Crystal & System & Theory & Remark & Result \\
\hline
Mn at the Ru(0001)/TiN(111) coincidence interface with N-terminated TiN & one solute atom per 1.01 nm², matched at 16:13 surface cells, rotated by 13.9°, TiN strained by 0.3% and 0.3% & DFT-r2SCAN & this method missed its lab check; an idealized interface, with no sites tried inside the TiN & effect of solute on work of separation, per solute atom, Rice-Wang (positive = cohesion-enhancing, negative = embrittling), TiN-side fracture surface carrying the solute -0.49 eV; segregation-induced change in W_sep per unit area (solute staying on the TiN fracture surface) -0.08 J/m^2 \\
O vacancy in the vicinity of the a-InGa₃Zn₂O₈/a-Al₂O₃ interface & 6.7 Å into the amorphous InGa3Zn2O8 from interface 2, total charge +1, reaction: H in the O vacancy → the vacancy + H on a nearby anion & r²SCAN + transition-state theory with a kT/h prefactor & one path at one site in one model; an end point may not be fully relaxed; more than one step, with one saddle converged; the path dips below its end; the products have a lower arrangement; not checked against measurements & log10 kr (s⁻¹, ZPE-corrected, T = 125 °C) -4.4; log10 kr (s⁻¹, ZPE-corrected, T = 400 °C) 2.9 \\
adsorbed CH₃CHCHC(CH₃)O on Al/Rh-terminated RhAl(110) & - & optB88-vdW//rev-vdW-DF2 & the same calculation in rev-vdW-DF2 missed its lab check & Ead (negative = bound) -1.72 eV; formation energy relative to CH₄(g), H₂O(g) and H₂(g) 3.59 eV \\
MoSi₂ (molybdenum disilicide) & surface step with line direction [11̄0] on the (110) plane, C11b structure, unreconstructed, one layer high, from the vicinal (2 2 -1) surface with terraces 15.6 Å wide, second lowest-energy edge termination in PBEsol at midway chemical potentials, whose least coordinated atom is Si with 5 neighbours, stoichiometric, for the Mo atom with 7 neighbours within 3.13 Å & DFT-PBEsol & - & outward displacement from the bulk position normal to the vicinal surface -0.10 Å; average change from bulk in the lengths of bonds to neighboring atoms -2.4 %; centroid of the occupied d-projected DOS with respect to EF -2.31 eV \\
gas-phase reaction CH3CH2OH + Si(O)(OSiH3)3 → CH2CH2OH + Si(OH)(OSiH3)3 & second reactant: a molecular model of a non-bridging oxygen, which is an Si-O radical; surface modeled: silica & PBE0-D3(BJ)//ωB97X-D3(BJ) & not checked against measurements & H(TS) − H(separated reactants) at 298 K on the doublet (S = 1/2) surface -33.3 kJ mol⁻¹ \\
Al-terminated Al₃Ti(110) surface with one Al atom at 5.4 Å depth replaced by Br & - & r²SCAN+rVV10 on rescaled rev-vdW-DF2 geometries & the same calculation in rev-vdW-DF2 missed its lab check on pure metals & Br-for-Al substitutional energy with μ(Br) = E(HBr, gas) − ½E(H₂, gas) and μ(Al) = E(solid Al) per atom 2.27 eV \\
Si-Si bond scission by HF₂⁻(aq) in Si(OSiH₃)(SiH₃)₂-SiH₃ (a molecular model of Si under native oxide) & 3 further explicit waters, etchant at 1 mol/L, direct path with no adduct & ωB97M-V/SMD//B3LYP-D4 & this method missed its lab check; the change with temperature is unreliable; B3LYP-D4 and ωB97M-V disagree, so the saddle may be misplaced; a lower path may exist & ΔG‡(80 °C, largest rise from reactants or any earlier minimum) 105.9 kJ mol⁻¹; log10 of the pseudo-first-order Eyring rate constant per bond in s⁻¹ at 80 °C and 1 mol/L etchant -2.8 \\
clean (010) face of orthorhombic NiSi (Pnma, shortest axis b) & intact adsorbed COS, coverage 0.89 per nm² & r²SCAN on r²SCAN+rVV10 geometries & the thin slab distorts; the surface is metastable, as it has a lower form & surface work function in the presence of the adsorbate 4.83 eV \\
Pca2_1 ZrO₂:Mo with 6.25% Mo and 3.12% charge-compensating vacancies, both on the cation sublattice & stress-free, one quasi-random Zr29Mo2O64 cell, single domain, axis 1 the long one and 3 along the polarization as counted from fluorite & r²SCAN+rVV10 & not checked against measurements & C11 281 GPa; C22 330 GPa; C33 324 GPa; C23 104 GPa; C13 76 GPa; C12 104 GPa \\
orthorhombic lead zirconate & Mg substituting for Pb (Mg_Pb), on the 4g site with 4 O neighbours at a mean 2.50 Å, with the pure elements as reservoirs & rev-vdW-DF2 with HSE06 band edges & not checked against measurements & energy of defect formation with the Fermi level at the gap centre -2.08 eV; preferred defect charge q with the electron chemical potential at mid-gap 0.00 e \\
BMe3 adsorbed on Si(100)-(2×1), with one OH and one H on each dimer, and every OH on the same side of the row & coverage 0.85 per nm², intact & r²SCAN+rVV10 & - & length of the shortest adsorbate-to-surface B-O bond 1.76 Å; maximum change in B–C bond length upon adsorption 0.041 Å \\
splitting of SiBrCH₃* into co-products CH₃* and SiBr* on the (110) face of molybdenum & - & harmonic transition-state theory on rev-vdW-DF2 & this method missed its lab check on barriers; a reactant or product has no intact minimum & log10 of the site-normalized backward rate constant in s⁻¹ at unit coverages, 300 °C 2.8 \\